DFT results

Task: estimate the HSE06 result for Rb$_2$HfF$_6$ (rubidium hexafluorohafnate) (space group Fm-3m).
Answer: volumetric mass density 4.279 g/cm3, mean NN distance 2.251 Å and unit-cell parameter a 8.960 Å